crystal  space group  system  theory  remark  average transverse strain [%]
trigonal TaSnPtS₆  No. 156  under uniaxial strain of -2% in the [11̄00] direction  rev-vdW-DF2  -  0.644
rhombohedral CuAlTi₂O₆  No. 146  under uniaxial strain of -1% in the [11̄00] direction  DFT (PBE)  -  0.342
rhombohedral InGa₄As₅  No. 160  under uniaxial strain of -0.8% in the [11̄00] direction  DFT (PBE)  -  0.189
trigonal In₂GaSb₃  No. 156  under uniaxial strain of -1% in the [0001] direction  DFT (PBEsol)  -  0.257
rhombohedral TlGeI₃  No. 160  under uniaxial strain of +1.6% in the [0001] direction  r2SCAN meta-GGA  -  -0.217
orthorhombic TaNi₃Cu₃Ga  No. 47  under uniaxial strain of -2.4% in the [100] direction  DFT (PBEsol)  doubtful  1.128
hexagonal NaAuTe  No. 194  under uniaxial strain of -0.5% in the [0001] direction  DFT (PBE)  -  0.032
rhombohedral ZrTi₂Cr₂N₅  No. 160  under uniaxial strain of +1% in the [0001] direction  DFT (PBE)  -  -0.254
trigonal CrTi₄NbN₆  No. 164  under uniaxial strain of +1% in the [0001] direction  DFT (PBEsol)  -  -0.275
tetragonal SrLaGaO₄  No. 107  under uniaxial strain of -1% in the [110] direction  DFT (PBEsol)  -  0.278
rhombohedral Bi₂RuFeO₆  No. 146  under uniaxial strain of -1.6% in the [0001] direction  DFT (PBE)  -  0.357
tetragonal Cu₂ZnZrS₄  No. 121  under uniaxial strain of -1.5% in the [001] direction  DFT (PBEsol)  -  0.594
W6AlSiC4  P-6m2  +2% uniaxial strain along [1-100]  DFT (PBEsol)  -  -0.615
PbGeSi14  P-42m  -0.8% uniaxial strain along [001]  DFT (PBE)  -  0.225
rhombohedral AuInO₂  No. 166  under uniaxial strain of -3% in the [112̄0] direction  r2SCAN meta-GGA  -  0.810
Sr2MgGe2O7  P-421m  -0.5% uniaxial strain along [001]  r2SCAN meta-GGA  -  0.117
rhombohedral Co₃Ge₂S₂  No. 166  under uniaxial strain of +2.4% in the [0001] direction  DFT (PBEsol)  -  -0.655
rhombohedral Zn₅S₃Se₂  No. 160  under uniaxial strain of -2.4% in the [11̄00] direction  DFT-LDA  -  0.737
trigonal Cd₂AsCl  No. 156  under uniaxial strain of -1% in the [0001] direction  DFT (PBEsol)  -  0.172
hexagonal IrCuAl₂  No. 186  under uniaxial strain of -1.2% in the [11̄00] direction  DFT (PBEsol)  -  0.353
trigonal CSi₃  No. 156  under uniaxial strain of -1.2% in the [0001] direction  DFT (PBEsol)  -  0.568
trigonal SnSi₅C₆  No. 156  under uniaxial strain of -3% in the [11̄00] direction  DFT (PBEsol)  -  0.524
tetragonal BaFe2As2  I4/mmm  -1.6% uniaxial strain along [001]  DFT (PBEsol)  -  0.485
tetragonal PtNi₃Al₄  No. 123  under uniaxial strain of -4.5% in the [110] direction  DFT (PBEsol)  -  1.775
trigonal TiCr₃Al₂C₂  No. 156  under uniaxial strain of +1% in the [112̄0] direction  DFT (PBEsol)  -  -0.211
tetragonal VSi₅C₆  No. 115  under uniaxial strain of +2.25% in the [001] direction  DFT (PBEsol)  -  -0.620
Ga2InN3  P-3m1  +2% uniaxial strain along [11-20]  DFT (PBE)  -  -0.490
AgAlS2  P3m1  +1% uniaxial strain along [1-100]  DFT (PBEsol)  -  -0.256
tetragonal ZrO₂  No. 137  under uniaxial strain of +2.4% in the [110] direction  DFT (PBEsol)  -  -0.436
trigonal CoPtNi  No. 156  under uniaxial strain of -0.75% in the [112̄0] direction  DFT (PBEsol)  -  0.213
hexagonal Lu₃NiGa₅  No. 189  under uniaxial strain of +1% in the [0001] direction  DFT (PBE)  -  -0.229
tetragonal VTiCN  No. 123  under uniaxial strain of +1% in the [001] direction  DFT (PBEsol)  -  -0.195